{"compound": "P substituting for Cu at the (112)[1-10] symmetric tilt grain boundary in θ-CuAl2", "system": "1.21 solute atoms per nm²", "method": "r2SCAN", "remark": "may include another fault beside the boundary; a lower structure may exist", "min. P-Al interatomic distance, d_min [angstrom]": 2.37, "min. P-Cu interatomic distance, d_min [angstrom]": 2.40, "Bader charge on the phosphorus solute [e]": -2.22, "dilation normal to the GB plane relative to the clean GB [angstrom]": 0.07}